According to HSE, cubic Mg$_{2}$Si (+2% biaxial strain in the (111) plane) has a calculated band gap of 0.47 eV. In the lab, unstrained Mg2Si (Fm-3m) shows a band gap of 0.78 eV (0 K).

According to r²SCAN+D3(BJ), SnH$_{4}$ (space group C2/c, No. 15) (at 1 GPa) (remark: without LO-TO splitting) has an ω$_{max}$(Γ) of 1962 cm⁻¹.

At the HSE level, BaNa$_{2}$HfSe$_{3}$S (space group Cm, No. 8) shows a calculated band gap of 3.01 eV.

At the HSE level, CdIr$_{2}$Sn$_{2}$ (space group P-3m1, No. 164) (+3% biaxial strain in the (0001) plane) (remark: without LO-TO splitting) shows an ω$_{max}$(Γ) of 211 cm⁻¹.

According to PET-OMat-S (machine-learned potential), ZrCu$_{2}$Ni$_{2}$Ga (space group Imm2, No. 44) (+1% biaxial strain in the (001) plane, other dimensions held) has a strain energy of 2.617 meV/atom and a direction-averaged in-plane stress σ$_{ip}$ (positive for tension) of 3.001 GPa.

According to PET-OMAD-S (machine-learned potential), Nb$_{5}$Zn (space group Cmmm, No. 65) has a bulk modulus K of 148 GPa.

According to MS1, Ga$_{3}$AlAs$_{2}$P$_{2}$ (space group Cmm2, No. 35) has a calculated min. direct gap of 1.647 eV.

According to GGA-PBEsol, TlSiP (space group R3m, No. 160) has a Hill shear modulus of 34.36 GPa, a polycrystalline Young's modulus (Hill) of 87.34 GPa, an elastic modulus C$_{11}$ of 108.4 GPa, an elastic modulus C$_{12}$ of 41.41 GPa, an elastic modulus C$_{13}$ of 33.33 GPa and an elastic modulus C$_{33}$ of 140.6 GPa.

According to HSE, RbNaOsO$_{4}$ (space group I-4, No. 82) has an atomic volume of 21.8 Å3/atom.

According to r²SCAN, TiV2TaC4 (space group R3m) has a unit-cell parameter a of 3.034 angstrom, a cell parameter along the c axis of 29.46 angstrom, a theoretical density of 8.033 g/cm³ and a mean nearest-neighbour (NN) spacing of 2.128 angstrom.

According to MACE-MPA-0 (machine-learned potential), CsRb$_{5}$Au$_{4}$I$_{2}$ (space group C2, No. 5) has a bulk modulus K of 11 GPa.

According to HISS, Zr$_{2}$Rh$_{6}$B (space group Fm-3m, No. 225) has a calculated band gap of 0.00 eV.

According to SevenNet-0 (machine-learned potential), Na$_{3}$VS$_{2}$Se$_{2}$ (space group Cmm2, No. 35) has a formation enthalpy of -0.96 eV per atom.

At the PET-MAD-S 1.6 (machine-learned potential) level, NaCd2GaSeS3 (space group Cm) shows a Hill shear modulus of 14.10 GPa, a polycrystalline Young's modulus (Hill) of 38.44 GPa, a Γ-point frequency of the computational cell's topmost phonon branch of 340.0 cm⁻¹, an alloy formation enthalpy from the I-42m parent compounds NaCd$_{2}$GaS$_{4}$ and NaCd$_{2}$GaSe$_{4}$ of 1.458 meV/atom, a Poisson's ratio ν$_{H}$ in the Hill approximation of 0.363 and a longitudinal acoustic velocity (polycrystalline average) of 3.999 km/s.

According to r²SCAN, HfN (space group P-62m, No. 189) has a theoretical density of 12.55 g/cm³, a mean nearest-neighbour (NN) spacing of 2.198 angstrom, a unit-cell parameter a of 5.393 angstrom, a cell parameter along the c axis of 3.034 angstrom and an average first-shell bond length around the Hf site of 2.223 angstrom. Experimentally, HfN (cubic, Fm-3m) has a density of 13.8 g/cm³ (298 K).

According to HSE, Ba2ZnF6 (space group P-3m1) (+1.5% uniaxial strain along [0001], other dimensions held) has a calculated band gap of 8.21 eV.